Simulation summary

Crystal & Space group & Theory & Theoretical energy gap E$_g$ of the crystal forming the junction (spin-orbit interaction included) [eV] \\
\hline
zinc oxide (ZnO) & - & HSE06 with spin-orbit coupling, on the junction's k-mesh & 2.52 \\
chalcopyrite copper aluminum diselenide & - & HSE06 with spin-orbit coupling, on the junction's k-mesh & 2.24 \\
K$_2$SnO$_2$ & P$\bar{1}$ & HSE06 with spin-orbit coupling, on the junction's k-mesh & 2.22 \\
BiCu$_3$Mg$_2$O$_6$ & R$\bar{3}$c & HSE06 with spin-orbit coupling, on the junction's k-mesh & 1.11 \\
RbCuO & I4/mmm & HSE06 with spin-orbit coupling, on the junction's k-mesh & 2.76 \\